With r²SCAN molecular dynamics, we obtain for the recoil ejection of AlF from the surface of initially adsorbate-free Al(110) slab with F added at an areal density of 13.3 nm⁻² (AlF with its shared ligands kicked outward normal to the surface, its Al bonded to 1 surface Al and 5 surface F atoms, its F atoms making 1 bonds to surface Al, Al 2.37 Å under the uppermost atom, 0.90 nm², 0 K, one run at 12.36 eV recoil) an attractive force drawing AlF back to the surface after 103 fs of 0.28 eV/Å and an attractive force drawing AlF back to the surface after 129.15 fs of 0.25 eV/Å.